formula; space group; functional; volume per atom [A^3/atom]
rhombohedral Ru₃Nb₂Si₂; No. 160; DFT-r2SCAN; 15.3
monoclinic ZrHfSrRaO₆; No. 11; DFT-r2SCAN; 14.6
tetragonal AlTaMn₂; No. 123; DFT-r2SCAN; 14.5
monoclinic GaZn₈Au₂; No. 12; DFT-r2SCAN; 15.3
trigonal MgPbNaCl₆; No. 163; r²SCAN+rVV10; 25.5
Rb2LiSbS4; Fddd; r²SCAN+rVV10; 29.4
tetragonal InVSc₂N; No. 123; DFT-r2SCAN; 16.4
cubic RuCeRbH₆; No. 216; DFT-r2SCAN; 12.4
Li4ZnF7; Cm; DFT-r2SCAN; 9.9
trigonal UCrInO₆; No. 163; r²SCAN+U; 12.1
monoclinic Ir₂RuLa₄; No. 12; DFT-r2SCAN; 25.5
Fe2AuBr8; C2/m; r²SCAN+U+rVV10; 30.1
cubic MnEuKH₆; No. 216; DFT-r2SCAN; 12.0
tetragonal MnLi₂F₄; No. 95; r²SCAN+U; 10.9
hexagonal Al₃GdC₃; No. 194; DFT-r2SCAN; 12.7
PrPdGa; Pnma; DFT-r2SCAN; 21.2